Compound & Symmetry & System & Functional & Remark & Result \\
\hline
gallium(III) nitride & - & $\mathrm{Ta_{i}}$, charge +3, atom: N with 1 Ta at 1.97 Å and 3 Ga at 1.98 to 1.99 Å, 2.0 Å from the defect & r²SCAN & metastable, as the same atoms form a lower defect & QTAIM atomic charge of N in the ground state -1.59 e; defect-induced change in the Bader charge on nitrogen 0.02 e \\
distorted form of the adsorbate-free c-TaN(100) surface & - & N atom (bonded to 2 C and Hf, and to Ta of the surface; N-C 1.47 to 1.49 Å, N-Hf 2.28 Å, N-surface Ta 2.32 Å; one of 2 alike) of intact adsorbed Hf(NEtMe)4, 0.65 nm⁻² coverage & r2SCAN on r2SCAN+rVV10 geometries & the thin slab distorts; the surface is metastable, as it has a lower form; the hole is probably overscreened in this small cell & Bader charge on N in the core-hole state, including the charge of the hole -1.20 e; number of electrons gained by the adsorbate on core-hole formation from Bader analysis, which overestimates the charge transfer 0.56 \\
amorphous InGaZnO$_{4}$ surface with OH at an areal density of 6.9 nm⁻² & - & N atom (in C12H29N3Ta; bonded to 2 C and Ta, and to Ga of the surface) of the adsorbed product of the step O-H* + Ta(NtBu)(NEt2)3 → O-Ta(NtBu)(NEt2)2* + HNEt2, 0.86 nm⁻² coverage & r2SCAN on r2SCAN+rVV10 geometries & one small patch, and a learned potential made the glass; the surface is metastable, as it has a lower form; the product may have lower forms & Q$_{Bader}$ of N (ground state) -1.26 e; Bader charge on N in the core-hole state, including the charge of the hole -1.19 e; number of electrons gained by the adsorbate on core-hole formation from Bader analysis, which overestimates the charge transfer 0.27 \\
bare (100)-oriented germanium surface with asymmetric dimers in a primitive (2×2) pattern & - & N atom (in C2H6N; bonded to 2 C, and to Ge of the surface) of the adsorbed product of the step SiH(NMe2)3 → SiH(NMe2)2* + NMe2*, 0.78 nm⁻² coverage & r2SCAN on r2SCAN+rVV10 geometries & the product may have lower forms & Q$_{Bader}$ of N (ground state) -1.26 e; Bader charge on N in the core-hole state, including the charge of the hole -1.20 e; number of electrons gained by the adsorbate on core-hole formation from Bader analysis, which overestimates the charge transfer 0.33 \\
Ru(0001), with a quarter layer of O in hcp hollows (2×2) & - & N atom (in C8H20N2Si; bonded to H, C and Si) of reacted SiH2(NHtBu)2 (split into C8H20N2Si (on O and Ru) and 2 × H (on Ru)), coverage 0.57 per nm² & r2SCAN on r2SCAN+rVV10 geometries & other products may be lower & Q$_{Bader}$ of N (ground state) -1.59 e; Bader charge on N in the core-hole state, including the charge of the hole -1.37 e; number of electrons gained by the adsorbate on core-hole formation from Bader analysis, which overestimates the charge transfer 0.47 \\
beta-Si3N4 & P63/m & Mg on Si's site next to Si on N's site, charge +3, on the N site with 3 Si at 1.73 to 1.74 Å, atom: N with 4 Si at 1.84 to 1.90 Å, 4.5 Å from the defect & r²SCAN & the vacancy's electrons may be shared out unevenly & QTAIM atomic charge of N in the ground state -2.34 e; defect-induced change in the Bader charge on nitrogen -0.03 e \\
clean W(110) & - & N atom (bonded to 2 C and Si, and to W of the surface) of intact adsorbed SiMe3(NEt2), 0.88 nm⁻² coverage & r2SCAN on r2SCAN+rVV10 geometries & - & Q$_{Bader}$ of N (ground state) -1.44 e; Bader charge on N in the core-hole state, including the charge of the hole -1.30 e; number of electrons gained by the adsorbate on core-hole formation from Bader analysis, which overestimates the charge transfer 0.43 \\
α-cristobalite SiO2(101) with 4.9 single silanols per nm² & - & N atom (in C6H18N3Zr; bonded to 2 H and Zr; accepting an H bond from O) of the adsorbed product of the step O-Zr(NEtMe)3* + NH3 → O-Zr(NH2)(NEtMe)2* + HNEtMe (earlier: Zr(NEtMe)4 binds at O-H and loses NEtMe as HNEtMe), coverage 0.61 per nm² & r2SCAN on r2SCAN+rVV10 geometries & the product may have lower forms & Q$_{Bader}$ of N (ground state) -1.44 e; Bader charge on N in the core-hole state, including the charge of the hole -1.30 e; number of electrons gained by the adsorbate on core-hole formation from Bader analysis, which overestimates the charge transfer 0.15 \\
bare TiN(100) & - & surface N atom (bonded to 5 Ti, and to B of the adsorbate; level with the adsorbate-free surface's top heavy atom) beside intact adsorbed BH3, coverage 0.86 per nm² & r2SCAN on r2SCAN+rVV10 geometries & - & Q$_{Bader}$ of N (ground state) -1.95 e; Bader charge on N in the core-hole state, including the charge of the hole -1.59 e \\
c-boron nitride & - & $\mathrm{V_{N}}$–$\mathrm{Mg_{B}}$, charge +2, atom: N with 3 B at 1.50 to 1.52 Å and 1 Mg at 1.90 Å, 1.9 Å from the defect & r²SCAN & - & QTAIM atomic charge of N in the ground state -2.21 e; defect-induced change in the Bader charge on nitrogen -0.02 e \\
bare AlN(10-10) & - & surface N atom (bonded to 3 Al, and to Zr of the adsorbate; 0.1 Å above the adsorbate-free surface's top heavy atom) beside reacted ZrCp(NMe2)3 (split into C9H17N2Zr (on Al and N) and C2H6N (on Al)), coverage 0.59 per nm² & r2SCAN on r2SCAN+rVV10 geometries & other products may be lower & Q$_{Bader}$ of N (ground state) -2.24 e; Bader charge on N in the core-hole state, including the charge of the hole -1.70 e \\
amino-functionalized (001) facet of monoclinic-phase HfO$_{2}$, carrying 3.8 NH$_{2}$ bridges and 3.8 OH bridges per nm² & - & N atom (in F2N; bonded to 2 F, and to N of the surface) of reacted NF3 (split into F2N (on N) and F (on Hf)), 0.95 nm⁻² coverage & r2SCAN on r2SCAN+rVV10 geometries & the surface is metastable, as it has a lower form; other products may be lower; less sure, as electrons probably drifted into a level that the hole pulls down & Bader charge on N in the core-hole state, including the charge of the hole 0.30 e; number of electrons gained by the adsorbate on core-hole formation from Bader analysis, which overestimates the charge transfer 0.70 \\
Si$_{0.5}$Ge$_{0.5}$(100) with Si–OH and Ge–H on every dimer, alternating sides along the dimer row & - & N atom (in C8H26N4Sn; bonded to 2 C and Sn) of reacted Sn(NMe2)4 (turned into C8H26N4Sn (with H2 from the slab, on Ge)), 0.82 nm⁻² coverage & r2SCAN on r2SCAN+rVV10 geometries & one random arrangement of the alloy; other products may be lower & Q$_{Bader}$ of N (ground state) -1.29 e; Bader charge on N in the core-hole state, including the charge of the hole -1.20 e; number of electrons gained by the adsorbate on core-hole formation from Bader analysis, which overestimates the charge transfer 0.29 \\
clean Ir(111) & - & N atom (bonded to 2 C and Hf; one of 2 alike) of intact adsorbed Hf(NEtMe)4, 0.63 nm⁻² coverage & r2SCAN on r2SCAN+rVV10 geometries & - & Q$_{Bader}$ of N (ground state) -1.27 e; Bader charge on N in the core-hole state, including the charge of the hole -1.19 e; number of electrons gained by the adsorbate on core-hole formation from Bader analysis, which overestimates the charge transfer 0.57; spread of the N 1s initial-state shifts across like atoms (highest minus lowest) 0.15 eV \\
single N atom inserted into amorphous Ti$_{35}$Si$_{22}$N$_{43}$ & - & in one cell, at the highest saddle of the easiest endless path, with nearby atoms Si 1.71, Ti 1.92, Ti 2.15 Å away & r²SCAN & a learned potential made the glass & Bader effective charge of N -1.97 e; approximate partial molar volume of nitrogen (per atom) 7.8 Å3; change in supercell magnetic moment upon N insertion -2.04 μ_B; displacement of the most displaced host atom (Ti) 0.56 Å \\
clean Mo(110) & - & N atom (in C4H12N2Ti; bonded to 2 C and Ti, and to Mo of the surface) of the adsorbed product of the step Ti(NMe2)3* → Ti(NMe2)2* + NMe2* (earlier: Ti(NMe2)4 dissociates at its bond to NMe2), 0.89 nm⁻² coverage & r2SCAN on r2SCAN+rVV10 geometries & the product may have lower forms & Q$_{Bader}$ of N (ground state) -1.28 e; Bader charge on N in the core-hole state, including the charge of the hole -1.23 e; number of electrons gained by the adsorbate on core-hole formation from Bader analysis, which overestimates the charge transfer 0.70 \\